Simulation summary

Gd3Ga5O12 (Ia-3d, #230), neutral V_Ga center, Ga-rich by DFT-r2SCAN => energy of formation 8.81 eV
BaCuInS3 (Cmcm, #63), neutral V_Cu center, Cu-rich by DFT-r2SCAN => energy of formation 0.38 eV
CuRhVO6 (P-421m), neutral O vacancy, O-rich by DFT-r2SCAN => energy of formation 0.56 eV
InGeSe3 (P-31m, #162), neutral V_Se center, Se-rich by r2SCAN+rVV10 => energy of formation 1.57 eV
WSi2N4 (P63/mmc, #194), neutral V_N center, N-rich by DFT-r2SCAN => energy of formation 4.88 eV
Ru2AlB2 (Cmmm), neutral Al vacancy, Al-rich by DFT-r2SCAN => energy of formation 1.40 eV
Zr4InN (P2/m), neutral N vacancy, N-rich by DFT-r2SCAN => energy of formation 4.07 eV
SrZnO2 (Pnma), neutral O vacancy, O-rich by DFT-r2SCAN => energy of formation 4.75 eV
Mg3MnO4 (I4/mmm, #139), neutral V_O center, O-rich by r2SCAN+U => energy of formation 6.58 eV
BaAg3ZnTa3O12 (R-3, #148), neutral V_O center, O-rich by DFT-r2SCAN => energy of formation 1.18 eV
Sm4RhSn4 (C2/m), neutral Sn vacancy, Sn-rich by DFT-PBEsol => energy of formation 2.49 eV
CaY7Ag2Si6As4 (R3m, #160), neutral V_Y center, Y-rich by DFT-r2SCAN => energy of formation 4.54 eV
CmBN2 (R-3c), neutral N vacancy, N-rich by DFT-r2SCAN => energy of formation 4.44 eV
Hf2CN (R-3m, #166), neutral V_Hf center, Hf-rich by DFT-r2SCAN => energy of formation 4.64 eV
Sr4MgSiTe2Se (P4/nmm, #129), neutral V_Se center, Se-rich by r2SCAN+rVV10 => energy of formation 5.21 eV
A15 Ta3Si, neutral V_Ta center, Ta-rich by DFT-r2SCAN => energy of formation 2.08 eV
Zn2Pd2W3MoS16 (Cmm2, #35), neutral V_Mo center, Mo-rich by r2SCAN+rVV10 => energy of formation 3.19 eV
Li6Gd2UN6 (P-31m, #162), neutral V_N center, N-rich by DFT-r2SCAN => energy of formation 3.36 eV
BaGe2O5 (Cmce), neutral O vacancy, O-rich by DFT-r2SCAN => energy of formation 3.15 eV
YIn2(BO3)3 (P-3c1, #165), neutral V_O center, O-rich by DFT-r2SCAN => energy of formation 5.93 eV
Ga3VO7 (R3m), neutral O vacancy, O-rich by DFT-r2SCAN => energy of formation 4.35 eV
Si3C3H4 (Imm2, #44), neutral V_Si center, Si-rich by r2SCANh => energy of formation 0.22 eV
Ca4Al2Sb2Se3 (P-3m1, #164), neutral V_Se center, Se-rich by DFT-r2SCAN => energy of formation 5.16 eV
KFeGe3O8 (P-1, #2), neutral V_O center, O-rich by r2SCAN+U => energy of formation 3.38 eV